First-principles data

formula & symmetry & theory & volume [Å³/atom] \\
\hline
monoclinic Ag3 Ge2 & C2/m & r2SCAN meta-GGA & 20.3 \\